| formula | symmetry | system | functional | remark | result |
|---|---|---|---|---|---|
| InGaSeTe | P-6m2 | +3.6% uniaxial strain along [11-20], other dimensions held | PBE+D3(BJ) | - | energy relative to the unstrained cell 6.759 meV/atom; uniaxial stress, positive in tension 2.107 GPa |
| SiO2 | Ama2 | -1% biaxial strain in the (100) plane | MACE-MPA-0 (machine-learned potential) | - | energy relative to the unstrained cell 0.603 meV/atom; mean in-plane stress, positive in tension -0.619 GPa |
| Ba2CaNb3O9 | Cmmm | -1% uniaxial strain along [100] | PET-OMAD-S (machine-learned potential) | - | energy relative to the unstrained cell 0.842 meV/atom; uniaxial stress, positive in tension -1.972 GPa |
| NiPd | P6̄m2 | under biaxial strain of +1.5% in the (101̄0) plane, other dimensions fixed | CHGNet 0.3.0 (machine-learned potential) | - | energy relative to the unstrained cell 6.507 meV/atom; mean in-plane stress, positive in tension 4.949 GPa |
| Zn4S3Te | Cm | -3% biaxial strain in the (001) plane, other dimensions held | r²SCAN | - | energy relative to the unstrained cell 21.32 meV/atom; mean in-plane stress, positive in tension -5.951 GPa |
| Mg₂GeSiN₄ | Pc | uniaxially strained by -2% along [100] | PET-OMAD-S (machine-learned potential) | - | energy relative to the unstrained cell 3.349 meV/atom; uniaxial stress, positive in tension -4.689 GPa |
| rock-salt scandium mononitride | - | under biaxial strain of +3% in the (111) plane, other dimensions fixed | PET-MAD-S 1.6 (machine-learned potential) | - | energy relative to the unstrained cell 29.80 meV/atom; mean in-plane stress, positive in tension 13.24 GPa |
| CoPt₃Si₄ | P2₁/m | +1% biaxial strain parallel to (010) | PET-OMAD-S (machine-learned potential) | - | energy relative to the unstrained cell 1.663 meV/atom; mean in-plane stress, positive in tension 1.943 GPa |
| AlGaNAs | P3m1 | uniaxially strained by +0.75% along [0001] | PET-OMat-S (machine-learned potential) | - | energy relative to the unstrained cell 0.349 meV/atom; uniaxial stress, positive in tension 0.857 GPa |
| GeSi3O8 | C2 | +1% biaxial strain in the (001) plane | rigid-ion Morse (force field) | - | energy relative to the unstrained cell 0.333 meV/atom; mean in-plane stress, positive in tension 0.315 GPa |
| Ti₂TaBa₃O₉ | P4/mmm | uniaxially strained by +2% along [110] | MACE-MPA-0 (machine-learned potential) | - | energy relative to the unstrained cell 3.974 meV/atom; uniaxial stress, positive in tension 4.653 GPa |
| Co₆ZrGe₆ | P6/mmm | +3% biaxial strain parallel to (0001) | PET-MAD-S 1.6 (machine-learned potential) | - | energy relative to the unstrained cell 22.12 meV/atom; mean in-plane stress, positive in tension 8.634 GPa |
| marcasite-type RuAs2 | Pnnm | +1.6% biaxial strain in the (001) plane | GGA-PBEsol | - | energy relative to the unstrained cell 10.69 meV/atom; mean in-plane stress, positive in tension 6.487 GPa |
| ordered W₀.₅Mo₀.₅O₃ | Pmm2 | -3% biaxial strain parallel to (001) | SevenNet-0 (machine-learned potential) | - | energy relative to the unstrained cell 33.17 meV/atom; mean in-plane stress, positive in tension -11.05 GPa |
| barium zinc oxysulfide | Cmcm | uniaxially strained by -3% along [100] | MACE-MPA-0 (machine-learned potential) | - | energy relative to the unstrained cell 5.160 meV/atom; uniaxial stress, positive in tension -2.693 GPa |
| SnCdSb₂ | R3m | -4.5% biaxial strain parallel to (0001) | SevenNet-l3i5 (machine-learned potential) | - | energy relative to the unstrained cell 20.80 meV/atom; mean in-plane stress, positive in tension -2.082 GPa |
| trisodium vanadate | I4̄2m | +1.6% biaxial strain parallel to (001) | GGA-PBEsol | - | energy relative to the unstrained cell 1.032 meV/atom; mean in-plane stress, positive in tension 0.762 GPa |
| tin ditelluride | Fd3̄m | +1.5% biaxial strain parallel to (001) | AM05 | doubtful: it includes the strain energy of another functional's geometry | energy relative to the unstrained cell -1.664 meV/atom |
| Mg3ZnO4 | R-3m | -0.5% uniaxial strain along [0001] | SevenNet-0 (machine-learned potential) | - | energy relative to the unstrained cell 0.175 meV/atom; uniaxial stress, positive in tension -1.173 GPa |
| WReO6 | P4/mmm | -2.4% biaxial strain in the (001) plane | SevenNet-0 (machine-learned potential) | - | energy relative to the unstrained cell 35.25 meV/atom; mean in-plane stress, positive in tension -17.97 GPa |
| Sr₂AsF | P4/mmm | -2% biaxial strain parallel to (001) | GGA-PBEsol | doubtful | energy relative to the unstrained cell 10.31 meV/atom |
| 2H-copper(I) aluminate | P6₃/mmc | under biaxial strain of +2.4% in the (0001) plane, other dimensions fixed | PET-MAD-S 1.6 (machine-learned potential) | - | energy relative to the unstrained cell 13.00 meV/atom; mean in-plane stress, positive in tension 8.308 GPa |
| Mg2CdZn3O6 | Cm | +1% biaxial strain in the (001) plane | MACE-MPA-0 (machine-learned potential) | - | energy relative to the unstrained cell 0.823 meV/atom; mean in-plane stress, positive in tension 1.001 GPa |
| GaB₄N₅ | R3m | under biaxial strain of +2% in the (101̄0) plane, other dimensions fixed | PET-OMat-S (machine-learned potential) | - | energy relative to the unstrained cell 13.54 meV/atom; mean in-plane stress, positive in tension 14.78 GPa |
| V2SiN2S2 | P-6m2 | -2.4% biaxial strain in the (0001) plane, other dimensions held | GGA-PBEsol | - | energy relative to the unstrained cell 24.24 meV/atom; mean in-plane stress, positive in tension -15.04 GPa |
| PtNiCu2 | R3m | +1% biaxial strain in the (10-10) plane | MACE-MPA-0 (machine-learned potential) | - | energy relative to the unstrained cell 2.204 meV/atom; mean in-plane stress, positive in tension 2.696 GPa |
| AlGaInN₃ | Cm | under biaxial strain of +2.4% in the (010) plane, other dimensions fixed | PET-OMat-S (machine-learned potential) | - | energy relative to the unstrained cell 16.64 meV/atom; mean in-plane stress, positive in tension 8.213 GPa |
| Ag₂SiTeO₆ | R3 | under biaxial strain of +3.6% in the (0001) plane, other dimensions fixed | LDA | doubtful | energy relative to the unstrained cell 32.93 meV/atom |
| Ba2LiOsO6 | Fm-3m | +1.5% biaxial strain in the (111) plane, other dimensions held | PET-OMat-S (machine-learned potential) | - | energy relative to the unstrained cell 3.539 meV/atom; mean in-plane stress, positive in tension 2.698 GPa |
| ordered In₀.₅Ga₀.₅N | P3m1 | +3% biaxial strain parallel to (112̄0) | GGA-PBE | - | energy relative to the unstrained cell 20.45 meV/atom; mean in-plane stress, positive in tension 7.782 GPa |
| 413 MAX phase AlTi₄N₃ | - | -1.6% biaxial strain parallel to (0001) | GGA-PBEsol | - | energy relative to the unstrained cell 8.373 meV/atom; mean in-plane stress, positive in tension -7.984 GPa |
| Sn₂Si | Imma | uniaxially strained by +1% along [010] | GFN1-xTB (tight binding) | - | energy relative to the unstrained cell 0.490 meV/atom; uniaxial stress, positive in tension 0.566 GPa |